Computed values

According to GGA-PBEsol, WTi3C4 in R-3m, rhombohedral ((0001)-plane biaxial strain: +1%) has an a-axis lattice constant of 3.070 Å, a lattice parameter c of 29.74 Å, a crystal density of 7.707 g/cc, a mean distance to the closest neighbouring atom of 2.158 Å, a min. C–1NN distance of 2.152 Å and a longest C–neighbour distance in the first coordination sphere of 2.172 Å.

At the GGA-PBE level, Mn6AlGaC2 in P4/mmm, tetragonal (in the unit cell of Mn6InGaC2) shows a total magnetic moment per atom of 0.91 μ_B/atom.